cadmium dolomite (Mg₀.₅Cd₀.₅CO₃) / r2SCAN meta-GGA / calculated min. direct gap: 5.220 eV
AlSH (P1), using the GaSH cell parameters / HSE06+D3(BJ) / calculated E_gap: 2.77 eV
Au₅In₄Bi (P3m1) / r2SCAN meta-GGA / volume per atom: 23.5 Å³ per atom
VS (P63mc), spins up-up-down-down / WC / magnetic moment: 0.00 μB/atom
Ba₄PBiS (I4mm), at a pressure of 1 GPa / DD-r2SCANH / calculated min. direct gap: 1.233 eV
Hf2ZrNi4Sb4 (I-42m) / HISS / calculated E_gap: 0.90 eV
GeSi₂O₆ (C222), +1.6% biaxial strain in (001), no Poisson relaxation / DFT (PBEsol) / strain energy per atom: 5.246 meV atom⁻¹ / average in-plane stress (tensile positive): 3.740 GPa
TiMo₂Al₂ (P4/mbm), under biaxial strain of -3.6% in the (110) plane / MS-PBEl / electronic density of states near the Fermi level (within about 0.2 eV): 0.351 states/eV per atom
Sr2MgGeN (P21/m) / r2SCAN meta-GGA / volume per atom: 24.5 Å³ per atom
Sc₄PbTe₃ (Pm-3m) / DFT-LDA / ΔEf: -1.07 eV per atom
Pb₆SiS₈ (F-43m) / DFT (PBEsol) (remark: doubtful) / electron band mass: 0.42 m_e
Ba5Sb2OTe (P4/mmm) / HSE06 hybrid DFT / calculated min. direct gap: 1.107 eV / isotropic shear modulus μ (Hill approximation): 19.96 GPa / modulus of elasticity (Hill average): 50.18 GPa / c11: 67.94 GPa / c12: 20.31 GPa / c13: 18.52 GPa
TiAg2Al4 (R-3m) / DFT (PBEsol) / ΔEf: -0.16 eV per atom
SeO2 (P42/mbc), at 1.5 GPa / HSE06+BSE / binding energy of the lowest zero-momentum exciton: 0.810 eV / photon energy of the first optically allowed exciton resonance: 4.484 eV / onset of the high-absorption region (α ≥ 10/μm): 4.313 eV / R(589 nm): 14.38 % / index of refraction n for 589 nm light: 2.221; vs experiment: SeO2 (P42/mbc) at ambient pressure: refractive index 1.76 (at 589 nm)
TaV₃Co₄Ge₄ (Cc) / HSE06 hybrid DFT (remark: doubtful: it includes the strain energy of another functional's geometry) / ΔE relative to the Pm configuration: 2.717 meV atom⁻¹
La₃Mg₄Y (P4/mmm) / r2SCAN meta-GGA / volume per atom: 30.5 Å³ per atom
WHf₂S₄Se₂ (P3m1) / mBEEF / electronic density of states near the Fermi level (within about 0.2 eV): 0.221 states/eV per atom
AgCuAlInSe₄ (I-4) / r2SCAN meta-GGA / bulk modulus K: 62 GPa
A15 trimolybdenum silicide / r2SCAN meta-GGA / cell parameter a: 4.890 Å / density: 8.973 g/cm^3 / average nearest-neighbor distance: 2.517 Å / shortest Mo nearest-neighbour distance: 2.445 Å / distance from molybdenum to the furthest atom in its first coordination sphere: 2.995 Å; vs experiment: a = 4.898 Å (A15), density 8.97 g/cm³ (cubic, theoretical density)
C13H10N4Te5 (C2), -1.5% biaxial strain in the (010) plane / rVV10 / volume per atom: 14.6 Å³ per atom
ordered Cd₀.₈₇₅Zn₀.₁₂₅S₀.₈₇₅Se₀.₁₂₅ (R3m) / SevenNet-l3i5 (machine-learned potential) / volume per atom: 25.9 Å³ per atom
Zr₂AgNi₃In₂ (P-4m2) / HSE06 hybrid DFT / calculated E_gap: 0.00 eV
C₁₂H₄F₄Br₂O₂ (P-1) / r2SCAN+D3(BJ) / ΔEf: -0.44 eV per atom
Zr₂PbP (P6₃/mmc), under biaxial strain of -1.5% in the (10-10) plane / DFT (PBEsol) / volume per atom: 21.0 Å³ per atom